Computed values

When a Pd_i center in HfO4Zr (P21, no. 4) (ordered phase of the alloy) is calculated with r²SCAN, the shortest Pd–Zr bond length, q = -4 is 2.34 Å.